First-principles data

r2SCAN ΔSCF on r2SCAN+rVV10 geometries gives a C atom (in C2HF3O2; bonded to 3 F and C) of reacted CF3COOH (inserted into a surface Si-Si bond) on dimerized Si(100) (2×1) with a monolayer of Cl, one on each dimer atom (adsorbed at a surface density of 0.85 × 10¹⁴ per cm²) (remark: not checked against measurements; other products may be lower; less sure, as electrons probably drifted into a level that the hole pulls down) a C 1s binding energy shift relative to C bonded to 3 F and C in gas-phase CF3COOH of -1.73 eV and a ΔBE_final-state(C 1s) vs. C bonded to 3 F and C in CF3COOH(g) of -1.88 eV.

r2SCAN ΔSCF on r2SCAN+rVV10 geometries predicts that a C atom (bonded to N and 2 C; C-N 1.37 Å, C-C 1.39 to 1.40 Å) of intact adsorbed benzotriazole on dried amorphous SiO2, with strained, exposed Si and 1.4 free OH per nm² (coverage 0.69 per nm²) (remark: not checked against measurements; one small patch, and a learned potential made the glass; the surface is metastable, as it has a lower form) has a core-level C 1s binding-energy shift (relative to C bonded to N and 2 C in gaseous benzotriazole, 1.36, 1.39 and 1.41 Å from its heavy neighbours) of 1.33 eV, an initial-state part of the C 1s shift (relative to C bonded to N and 2 C in gaseous benzotriazole, 1.36, 1.39 and 1.41 Å from its heavy neighbours) of 2.04 eV and a final-state (screening) part of the C 1s shift (relative to C bonded to N and 2 C in gaseous benzotriazole, 1.36, 1.39 and 1.41 Å from its heavy neighbours) of -0.71 eV.

r2SCAN ΔSCF on r2SCAN+rVV10 geometries gives a C atom (in C13H17Hf; bonded to 3 C and Hf; one of 2 alike) of the adsorbed product of the step O-H* + Hf(MeCp)2Me(OMe) → O-Hf(MeCp)2Me* + MeOH on hydroxylated m-HfO2(-111) slab with 2.3 singly coordinated and 2.3 bridge-bonded OH groups per nm² of surface (adsorbed at a surface density of 0.76 × 10¹⁴ per cm²) (remark: not checked against measurements; the product may have lower forms) a core-level C 1s binding-energy shift (relative to C bonded to 3 C and Hf in gaseous Hf(MeCp)2Me(OMe)) of -0.37 eV, an initial-state part of the C 1s shift (relative to C bonded to 3 C and Hf in gaseous Hf(MeCp)2Me(OMe)) of 0.54 eV and a final-state (screening) part of the C 1s shift (relative to C bonded to 3 C and Hf in gaseous Hf(MeCp)2Me(OMe)) of -0.91 eV.

RPBE ΔSCF on r2SCAN+rVV10 geometries gives a C atom (bonded to H, 2 C and Co; one of 5 alike) of intact adsorbed CoCp(CO)2 on Ru(0001), with a quarter layer of O in hcp hollows (2×2) (coverage 0.99 per nm²) (remark: not checked against measurements) a core-level C 1s binding-energy shift (relative to C bonded to H, 2 C and Co in gaseous CoCp(CO)2, after adding the adsorbate-free surface's work function) of -1.22 eV.